Simulation summary

Bi₄S₄Br₂ICl in Fmm2 by LDA → hole effective mass (harmonic mean over directions) 0.511 m_e